DFT results

DFT-PBEsol run on OH-terminated α-cristobalite SiO2(101) with 4.9 single Si-OH groups per nm², band of the O-H stretch of OH bonded to Hf (the 2nd highest in wavenumber of 3 such; one mode per cell) at the reacting site before the step Hf-O-H* + SiMe3(NMe2) → Hf-O-SiMe3* + HNMe2 (earlier: HfCl4 binds at O-H and loses Cl as HCl, then H2O replaces the grafted group's Cl with OH, releasing HCl (three times)), in-plane cell area of 1.6 nm² (remark: not checked against measurements; rough, from few k-points) finished: infrared intensity (per cell, summed over both in-plane directions) = 140 km/mol